First-principles data

- reactant complex of the gas-phase protolysis Cu(acac)2 + H2O2 → Cu(acac)(OOH) + Hacac, doublet; Hacac: acetylacetone (enol), acac: acetylacetonate: PW6B95-D3(BJ)//ωB97X-D3(BJ) (remark: not checked against measurements) enthalpy relative to the separated reactants at 298 K -36.9 kJ/mol
- Al(CH3)2Cl···HN(CH3)2 reactant complex on the gas-phase protonolysis pathway to Al(N(CH3)2)(CH3)Cl + CH4, calculated as a singlet: PBE0-D3(BJ)//ωB97X-D3(BJ) (remark: not checked against measurements) enthalpy relative to the separated reactants at 298 K -133.9 kJ/mol
- the reactant complex of the gas-phase protolysis Al(CH3)(NH2)Cl + NH3 → Al(NH2)2Cl + CH4, singlet: PBE0-D3(BJ)//ωB97X-D3(BJ) (remark: not checked against measurements) enthalpy relative to the separated reactants at 298 K -105.6 kJ/mol
- reactant complex of the gas-phase ligand exchange MoO2(acac)2 + BH3 → MoH(O)2(acac) + BH2OC(CH3)(CHC(CH3)(O)), singlet; acac: acetylacetonate: ωB97M-V//ωB97X-D3(BJ) (remark: not checked against measurements) enthalpy relative to the separated reactants at 298 K -75.3 kJ/mol
- intermediate of the gas-phase ligand exchange Ni(CH2CHCH2)Cp + SiF4 → NiCpF + SiF3CH2CHCH2, singlet state, after bond formation but before bond cleavage: PBE0-D3(BJ)//ωB97X-D3(BJ) (remark: not checked against measurements) enthalpy relative to the separated reactants at 298 K 59.5 kJ/mol
- reactant complex of the gas-phase reaction Al(CH3CH(CH3)O)(CH3)2 + SiF(OSiH3)3 → Al(CH3CH(CH3)O)(CH3)F + Si(CH3)(OSiH3)3, singlet; second reactant: a molecular model of a fluoride; surface modeled: silica: PBE0-D3(BJ)//ωB97X-D3(BJ) (remark: not checked against measurements) enthalpy relative to the separated reactants at 298 K -98.0 kJ/mol
- product complex (PC) for the ligand exchange Ti(CH3)I3(g) + Al(CH3)3(g) → Ti(CH3)2I2(g) + Al(CH3)2I(g), calculated as a singlet: PW6B95-D3(BJ)//ωB97X-D3(BJ) (remark: not checked against measurements) enthalpy relative to the separated reactants at 298 K -53.9 kJ/mol
- reactant complex for gas-phase oxidative addition of SiH2Cl2 to RuCl2(CO)2 to give Ru(SiH2Cl)Cl3(CO)2, calculated as a singlet: PW6B95-D3(BJ)//ωB97X-D3(BJ) (remark: not checked against measurements) enthalpy relative to the separated reactants at 298 K -66.8 kJ/mol
- product-side complex of the vapor-phase ligand exchange ZrCl4 + Al(N(CH3)2)3 → Zr(N(CH3)2)Cl3 + Al(N(CH3)2)2Cl, calculated as a singlet: PW6B95-D3(BJ)//ωB97X-D3(BJ) (remark: not checked against measurements) enthalpy relative to the separated reactants at 298 K -194.5 kJ/mol
- reactant complex for gas-phase oxidative addition of PH3 to RhCl3 to give RhH(PH2)Cl3, calculated as a singlet: ωB97M-V//ωB97X-D3(BJ) (remark: not checked against measurements; a ground state's spin is unsure) enthalpy relative to the separated reactants at 298 K -183.1 kJ/mol
- product complex of the gas-phase reaction Hf(MeCp)2(CH3)2 + Si(OH)(CH3)(OSiH3)2 → Hf(OSi(CH3)(OSiH3)2)(MeCp)(CH3)2 + MeCpH, singlet; second reactant: a molecular model of a silanol beside a methyl; surface modeled: a low-k organosilicate; MeCpH: 1-methylcyclopentadiene: ωB97M-V//ωB97X-D3(BJ) (remark: not checked against measurements) enthalpy relative to the separated reactants at 298 K -44.5 kJ/mol
- reactant complex for gas-phase oxidative addition of CH3OH to CoCl2 to give CoH(CH3O)Cl2, S = 3/2: PW6B95-D3(BJ)//ωB97X-D3(BJ) (remark: not checked against measurements) enthalpy relative to the separated reactants at 298 K -85.6 kJ/mol
- reactant complex of the gas-phase reaction HfCpCl3 + Si(NH2)(OSiH3)3 → Hf(NHSi(OSiH3)3)CpCl2 + HCl, singlet; second reactant: a molecular model of an amino group on oxide; surface modeled: silicon oxynitride: ωB97M-V//ωB97X-D3(BJ) (remark: not checked against measurements) enthalpy relative to the separated reactants at 298 K -99.5 kJ/mol
- gas-phase adduct of IrF6 with PH3 preceding protonolysis to Ir(PH2)F5 and HF, S = 3/2: PBE0-D3(BJ)//ωB97X-D3(BJ) (remark: not checked against measurements; strong spin-orbit coupling is left out) enthalpy relative to the separated reactants at 298 K -48.6 kJ/mol
- gas-phase adduct of IrF6 with CH3SH preceding protonolysis to Ir(CH3S)F5 and HF, S = 3/2: PW6B95-D3(BJ)//ωB97X-D3(BJ) (remark: not checked against measurements; strong spin-orbit coupling is left out) enthalpy relative to the separated reactants at 298 K -70.3 kJ/mol
- gas-phase adduct of SiF2(OH)2 with H2O preceding protonolysis to SiF(OH)3 and HF, calculated as a singlet: PW6B95-D3(BJ)//ωB97X-D3(BJ) (remark: not checked against measurements) enthalpy relative to the separated reactants at 298 K -28.2 kJ/mol
- reactant complex of the gas-phase oxidative addition Rh(EtCp) + HBr → RhH(EtCp)Br, S = 1: PBE0-D3(BJ)//ωB97X-D3(BJ) (remark: not checked against measurements) enthalpy relative to the separated reactants at 298 K -64.6 kJ/mol
- the reactant complex of the gas-phase abstraction ScBr3 + SiCl3 → ScBr2 + SiBrCl3, doublet: ωB97M-V//ωB97X-D3(BJ) (remark: not checked against measurements) enthalpy relative to the separated reactants at 298 K -71.6 kJ/mol
- product complex of the gas-phase protolysis Mo((CH3)3CN)2(N(CH3)2)2 + HCOOH → Mo((CH3)3CN)2(N(CH3)2)(HCOO) + HN(CH3)2, calculated as a singlet: PBE0-D3(BJ)//ωB97X-D3(BJ) (remark: not checked against measurements) enthalpy relative to the separated reactants at 298 K -93.9 kJ/mol
- product complex (PC) for the ligand exchange VOCl3(g) + AlH(CH3)2(g) → VH(O)Cl2(g) + Al(CH3)2Cl(g), calculated as a singlet: r²SCAN-D4//ωB97X-D3(BJ) (remark: not checked against measurements) enthalpy relative to the separated reactants at 298 K -122.1 kJ/mol
- the reactant complex of the gas-phase protolysis ScBr3 + CH3SH → Sc(CH3S)Br2 + HBr, singlet: ωB97M-V//ωB97X-D3(BJ) (remark: not checked against measurements) enthalpy relative to the separated reactants at 298 K -112.3 kJ/mol
- product complex of the gas-phase protolysis Ni(CH2CHCH2)Cp + (CH3)3CNH2 → Ni((CH3)3CNH)Cp + CH3CHCH2, calculated as a singlet: r²SCAN-D4//ωB97X-D3(BJ) (remark: not checked against measurements) enthalpy relative to the separated reactants at 298 K 23.8 kJ/mol
- reactant complex of the gas-phase reaction MoO2Br2 + Si(OH)3(Si(OH)3) → MoO2(Si(OH)3)Br + SiBr(OH)3, singlet; second reactant: a molecular model of an oxygen vacancy, which is an Si-Si bond; surface modeled: silica: ωB97M-V//ωB97X-D3(BJ) (remark: not checked against measurements) enthalpy relative to the separated reactants at 298 K -78.4 kJ/mol
- the product complex of the gas-phase ligand exchange SnCl2 + Al(C2H5)3 → Sn(C2H5)Cl + Al(C2H5)2Cl, singlet: ωB97M-V//ωB97X-D3(BJ) (remark: not checked against measurements) enthalpy relative to the separated reactants at 298 K -151.5 kJ/mol